DFT results

formula, symmetry, case, theory, lattice parameter along the a axis [Å], c [Å], "doped-site bond distance d_avg, averaged over the 4 nearest neighbours [Å]", relative change in volume per atom [%]
HgCdS2, "P-4m2, #115", "Ga_Cd defect, 1 in 8", DFT-r2SCAN, 4.176, 5.894, 2.322, -0.423